Calculated properties

| Formula | Space group | System | Theory | Remark | Result |
|---|---|---|---|---|---|
| wurtzite AlN co-doped with In (12.5% of cation sites) and La (12.5% of cation sites) | - | stress-free, one quasi-random Al36In6La6N48 cell, lowest unconstrained path found for polarization reversal in 48 formula units | HSE06 on r2SCAN+rVV10 geometries | not checked against measurements | polarisation switching barrier 39.3 meV per formula unit |
| cleavage of the Si-N bond in Si(OH)F2-NHSiH3 (Si3N4 cluster model) by aqueous F⁻ in the presence of NH4⁺ | - | 3 further explicit waters, etchant at 1 mol/L, its parts already together, associative path | ωB97M-V/SMD//B3LYP-D4 | this method missed its lab check | ΔE_elec of the adduct intermediate Int3 vs. separated reactants -52.6 kJ/mol; ΔE_elec of TS4 (Si–N cleavage) vs. separated reactants -48.1 kJ/mol; electronic energy ΔE of the product complex referenced to the free reactants -105.6 kJ/mol |
| aqueous [Hg(CH2N5)(OH)(H2O)2] | - | seesaw, singlet, ligand bound by 1 ring N; ligand, in any protonation state: 5-aminotetrazolate | ωB97M-V/SMD//B3LYP-D4 with 12 explicit outer waters | - | total IAO charge on the outer water molecules -0.07 e |
| Ta self-diffusion along the Σ9 (114)[1-10] symmetric tilt grain boundary in bcc Ta | - | - | RPBE | the same calculation in r2SCAN missed its lab check; may depend on the cell's width | energy of formation of a Ta vacancy 1.36 eV; self-interstitial formation energy in Ta 0.96 eV |
| in-diffusion of Cl at Ni-terminated δ-Ni2Si(100) | - | axes b < a < c, 1.9 Cl atoms/nm², from its most stable site on the surface to that 2.15 to 4.3 Å deep | r2SCAN+rVV10 on rescaled rev-vdW-DF2 geometries | not checked against measurements; a whole plane shifted sideways, so it may depend on the slab's size; the saddle leads to a state with a displaced host atom | effective barrier for the overall process, ZPE not included 8.22 eV |
| SiH4* → SiH3* + H* on the Si-terminated tetragonal MoSi2(112) surface with 1.8 C6H6/nm² preadsorbed | - | 1.65 nm² cell | r2SCAN+rVV10//rev-vdW-DF2 | the same calculation in rev-vdW-DF2 missed its lab check on clean surfaces' barriers | ETS − EIS, with the adsorbed reactant as initial state 0.50 eV; transition-state energy relative to the gas-phase reactant 0.21 eV |
| amorphous InGaZnO4 of low density (4.75 g/cm³) | - | random O atom, defect-free | r2SCAN with half a core hole | such values missed their lab check; a learned potential made the glass | site-averaged O K-edge XANES centroid (64 sites, range 528–548 eV, broadening 1 eV, aligned to the experimental ZnO peak) 538.84 eV; O K-edge absorption centroid (528–548 eV, 1 eV broadening, calibrated to the measured ZnO peak, minimum over 64 sites) 538.20 eV; centre of gravity of the oxygen K-edge X-ray absorption from 528 to 548 eV, with 1 eV broadening and the energy scale set by the measured ZnO peak, largest of 64 site values 539.54 eV; 1-standard-deviation spread in the center of gravity of the O K-edge absorption spectrum over 64 sites 0.28 eV; E_centroid (O K-edge XAS, 528–548 eV, 1 eV broadening, calibrated to expt. ZnO peak, avg. of the 7 sites bonded to 2 Ga + 1 Zn) 539.09 eV; E_centroid (O K-edge XAS, 528–548 eV, 1 eV broadening, calibrated to expt. ZnO peak, avg. of the 9 sites bonded to 2 In + 1 Ga) 538.75 eV |
| monoclinic (P21/c) HfO2 with Al on 3.12% of the cation sites and P on 3.12% of the cation sites | - | stress-free, one quasi-random Hf30AlPO64 cell | HSE06 on r2SCAN+rVV10 geometries | not checked against measurements | theoretical band-gap energy (counting any defect levels) 5.75 eV |
| protonolysis channel of the gas-phase SnCl4 + (CH3)3CNH2 reaction leading to Sn((CH3)3CNH)Cl3 + HCl | - | - | transition-state theory with Eckart tunneling on PBE0-D3(BJ)//ωB97X-D3(BJ) | the same calculation in ωB97M-V missed its lab check on rates | log10 of the high-pressure-limit rate constant (cm³ molecule⁻¹ s⁻¹) at 100 °C -19.0; log10 of the high-pressure-limit rate constant (cm³ molecule⁻¹ s⁻¹) at 200 °C -18.1; log10 of the high-pressure-limit rate constant (cm³ molecule⁻¹ s⁻¹) at 300 °C -17.5; log10 of the high-pressure-limit rate constant (cm³ molecule⁻¹ s⁻¹) at 400 °C -17.1 |
| polar orthorhombic (Pca21) ZrO2 with Sc on 3.12% of the cation sites and Cl on 1.56% of the anion sites | - | stress-free, one quasi-random Zr31ScO63Cl cell, uniform polarization reversal with the polar and spacer layers swapping roles | PBEsol | the same calculation in r2SCAN+rVV10 missed its lab check; another path to the same state is lower; real films switch at far lower fields | Ec,int from the path's maximum slope, forward direction 13.1 MV/cm; intrinsic coercive field from the maximum slope of the switching path, backward 11.2 MV/cm |
| a-Ga-Zn-O (cation ratio Ga:Zn = 2:1) | - | O atom (neighbours Ga at 1.86 Å (which has 4 O), Zn at 1.98 Å (4 O), Zn at 2.00 Å (5 O)), defect-free, quenched sample 3 | LAK ΔSCF on r2SCAN geometries | not checked against measurements; a learned potential made the glass | EB(O 1s) − ⟨EB(O 1s, defect-free film)⟩ -0.83 eV |
| fluorine substituting for oxygen in amorphous indium gallium zinc oxide (In:Ga:Zn = 1:3:2) | - | charge +1, as a fluoride ion, with F bonded to Ga at 2.03 Å, Zn at 2.04 Å, Zn at 2.13 Å | r2SCAN | a learned potential made the glass | highest harmonic wavenumber of the defect with the host atoms frozen 382 cm⁻¹; Bader charge on that F atom -0.80 e |
| reaction Pt(CH3)3Cp(g) + CH3CH(CH3)OH(g) → Pt(s) + CH3C(CH3)O(g) + 4 C2H2(g) + 4 H2(g) | - | - | RPBE//rev-vdW-DF2 | this method missed its lab check, putting depositions too far uphill | electronic energy change of the reaction, ΔE 8.65 eV; Gibbs free energy of reaction at 200 °C and 1 bar partial pressure of each gas 2.82 eV; Gibbs free energy of reaction at 300 °C and 1 bar partial pressure of each gas 1.84 eV; Gibbs free energy of reaction at 400 °C and 1 bar partial pressure of each gas 0.85 eV |
| layered hexagonal (held flat) Al0.67Sc0.33N with Mg on 8.33% of the cation sites and Si on 8.33% of the cation sites | - | stress-free, one quasi-random Al24Sc16Si4Mg4N48 cell | r2SCAN+rVV10 | - | Al effective coordination number 4.5; mean Al bond length 1.971 Å; Sc effective coordination number 4.8; mean Sc bond length 2.110 Å; Si effective coordination number 4.4; mean Si bond length 1.863 Å |
| near-surface diffusion of N away from the bulk in Ni/Si-terminated NiSi(010) | - | axes b < a < c, the most weakly bound atom of an adsorbed layer of 5.2 N atoms/nm² (3 per cell), with the others left on the surface, from its most stable site up to 2.15 Å deep to that on the surface | rev-vdW-DF2 + harmonic transition-state theory | not checked against measurements | log₁₀ k (T = 200 °C, k in s⁻¹) 11.4; log₁₀ k (T = 300 °C, k in s⁻¹) 11.7; log₁₀ k (T = 400 °C, k in s⁻¹) 11.9 |
| the product complex of the gas-phase silylation MoOF4 + SiH2Cl2 → MoO(SiHCl2)F3 + HF | - | singlet | PBE0-D3(BJ)//ωB97X-D3(BJ) | not checked against measurements | H(298 K) − ΣH(free reactants, 298 K) 58.7 kJ/mol |
| SiO2 on relaxed Si0.25Ge0.75(001) | - | Ge atom (bonded to 1 F at 1.76 Å, 2 Si at 2.37 to 2.44 Å and 1 Ge at 2.47 Å; bonded to the added F; 1.5 Å into the Si0.25Ge0.75 from the interface) at a Ge dangling bond (backed by two Si and one Ge) with added F (charge 0; 0.6 Å into the Si0.25Ge0.75 from the interface) in a stack | PBEsol ΔSCF on HSE06 geometries | atoms' shifts narrowly missed their lab check; one small model of the interface; the alloy is an ordered stand-in | Ge 2p core-level shift (CLS) referenced to the same atom in the defect-free cell 0.55 eV; initial-state component of the Ge 2p CLS vs. the same atom in the defect-free cell 0.35 eV; final-state term of ΔEB(Ge 2p) relative to the same atom in the defect-free model 0.20 eV |
| monoclinic zirconium(IV) oxide | - | Zr-site Co, charge +2, spin 5/2, about C1 symmetry, nucleus: O with 1 Co at 2.08 Å and 3 Zr at 2.11 to 2.23 Å, 2.08 Å from the atom with the most spin | r2SCAN on HSE06 geometries | a lower, rearranged state exists; the ground state is unsure | ¹⁷O quadrupolar coupling constant CQ -2.22 MHz; net unpaired spin inside the atomic Voronoi polyhedron 0.110 electrons |
| freestanding anatase (I41/amd) TiO2 (101) slab with 6 cation layers | - | 2×1 cell, bare, doped with 1 Zn for Ti and 1 O vacancy per 39 Å² cell, dopants in the second cation layer | PBEsol on r2SCAN+rVV10 geometries | the same calculation in r2SCAN+rVV10 missed its lab check | energy of segregation from the centre of the film (negative if favourable) -0.182 eV per Zn |
| YAl3N4 | Cm | Rh on Al's site, an ordered alloy, on the 2a site with 4 N neighbours at a mean 1.95 Å | HSE06 | - | highest stable charge state 2 e; lower limit of the stable charge states -2 e |
| O vacancy in the vicinity of the a-SiO2/a-La2O3 interface | - | 1.5 Å into the amorphous La2O3 from interface 2, at a site bonded to 4 La | TASK | one site in one model; a nearby site is lower; a lower state of another sort isn't counted; not converged with the cell's size; a lower structure may be missing; the same calculation in HSE06 missed its lab check | U_eff = E(q+1) + E(q−1) − 2E(q) at q = +1 0.23 eV |
| Hf0.75Zr0.25O2:Mg (Pca2₁, 3.12% cation-site substitution, 1.56% of O sites vacant for charge balance) | - | stress-free, one quasi-random Hf23Zr8MgO63 cell, uniform polarization reversal with the polar and spacer layers swapping roles | PBEsol | the same calculation in r2SCAN+rVV10 missed its lab check; another path to the same state is lower; real films switch at far lower fields | Ec,int from the path's maximum slope, forward direction 17.2 MV/cm; intrinsic coercive field from the maximum slope of the switching path, backward 14.7 MV/cm |
| interstitial Ru in amorphous GeSe | - | charge 0, mean over cells | r2SCAN | not checked against measurements; a learned potential made the glass; a saddle is unconfirmed | activation barrier for moving 10 Å from the ground-state site 2.82 eV |
| hafnium zirconate | Pc, no. 7 | Y–Mg defect pair (Y_{Zr}–Mg_{Hf}), an ordered alloy, in its lowest form at each charge | r2SCAN | the pair may not be bound; not checked against measurements | lowest eigenvalue of the elastic dipole tensor in charge state -3, with the Fermi level at the VBM (positive for lattice expansion) 5.9 eV; intermediate principal value of the force dipole tensor (elastic dipole, positive for dilation of the crystal) in the -3 charge state, EF at the valence band top 16.2 eV; maximum eigenvalue of the elastic dipole tensor Pij for q = -3 and EF = E_VBM (positive = expansive) 18.3 eV |
| Al(N(CH3)2)Cl* ⟶ Al(N(CH3)2)* + Cl* over the Al termination of D023-type ZrAl3(110) | - | - | RPBE//rev-vdW-DF2 | - | ETS − EIS, with the adsorbed reactant as initial state 0.59 eV |
| the reaction HCOOH* → COOH* + H* on Ru(10-15) precovered with 5.9 C2H5 per nm² | - | 1.35 nm² cell | optB88-vdW//rev-vdW-DF2 | the same calculation in rev-vdW-DF2 missed its lab check on clean surfaces' barriers; the layer has a lower arrangement that the search missed; the search may have missed a lower arrangement of the layer; the clean surface's value is doubtful | transition-state destabilisation relative to the clean surface, both energies referenced to the gas (positive = less stable) 1.41 eV |
| platinum dialuminide | Fm-3m, no. 225 | Br interstitial defect, most stable site, Br takes a site of Pt and pushes that atom out, Br next to 8 Al and 1 Pt, host Pt displaced off the lattice sites, Br taken from Br2 gas | r2SCAN+rVV10 on rescaled r2SCAN geometries | not checked against measurements; the lowest interstitial has a host atom off its site, which may take a high barrier to reach; in the undisturbed crystal it would dissolve less, bind to vacancies much more strongly and perhaps move faster | E_sol (no ZPE) 0.91 eV; solution energy including r2SCAN zero-point energy 0.92 eV |
| the reaction cyclo[CH2CH2CH2CH2CH2]* → cyclo[CH2CH2CH2CH2CH]* + H* on Si/Ti-terminated C54-TiSi2(131) (axes a < b < c) | - | - | rev-vdW-DF2 | - | C-H bond length in the transition state (breaking bond) 1.82 Å; abs(ν_imag) at the TS, rigid slab 153 cm⁻¹; Bader charge on the adsorbate in the transition state (net) -0.71 e; zero-point vibrational energy correction to the forward reaction barrier -0.18 eV |
| amorphous mixed oxide of indium, gallium and zinc in the atomic proportions 3:1:1 | - | O atom (bonded to 2 In and 2 Zn; to 2 In, 1 Ga and 2 Zn without the defect; 2.66 Å from the defect) at an O vacancy (charge +2; the missing O was bonded to 2 In and 2 Zn; nearest metals Zn at 2.2 Å, In at 2.5 Å, Zn at 2.6 Å, In at 2.7 Å and Zn at 3.6 Å) | LAK on r2SCAN geometries | such values missed their lab check; a learned potential made the glass | ¹⁷O C_Q -1.67 MHz |
| BPSG with an atomic ratio B:P:Si = 3:2:14 (modeled as Si28B6P4O75) | - | reaction Si-O + H2S → Si-SH + H-O of one molecule with one Si-O bond, at one 1.61 Å bond picked as typical, with the attacked Si bonded to 4 O, and the leaving O to 2 Si at an angle of 150° to the bond | transition-state theory on r2SCAN+rVV10 | not checked against measurements; the glass is a bond-switching model; no tunnelling or back reaction | decadic logarithm of the kinetic prefactor in s⁻¹ with the zero-point vibrational term at 25 °C 11.5; log10 of the first-order rate constant in s⁻¹ at 400 °C for a molecule adjacent to the bond -7.8; log10 per-bond rate (s⁻¹, equilibrated with 1 bar of gas, 400 °C) -12.7; decadic logarithm of the kinetic prefactor in s⁻¹ with the zero-point vibrational term at 400 °C 11.2; log10 of the first-order rate constant in s⁻¹ at 900 °C for a molecule adjacent to the bond 0.2; log10 per-bond rate (s⁻¹, equilibrated with 1 bar of gas, 900 °C) -5.3 |
| rutile tin(IV) oxide | P42/mnm, no. 136 | vacancy–Nb defect pair (V_{Sn}–Nb_{Sn}), charge -2, spin 1/2, about C1 symmetry, nucleus: Sn with 6 O at 2.06 to 2.07 Å, 3.56 Å from the atom with the most spin | HSE06 | - | net unpaired spin inside the atomic Voronoi polyhedron -0.001 electrons; integrated s spin density inside the atomic PAW sphere -0.001 electrons; PAW-sphere p spin population of the atom -0.001 electrons |
| OH-covered a-HfO2 (6.7 per nm²) | - | recoil ejection of Hf from the surface, kick along the outward normal to the Hf atom, which has 7 Hf-O bonds to the surface and lies 4.27 Å below the highest atom, 1.19 nm² cell at 0 K | HSE06 on r2SCAN geometries | not checked against measurements; a learned potential made the glass | E_removal (neutral Hf to infinite separation, unrelaxed) 24.68 eV |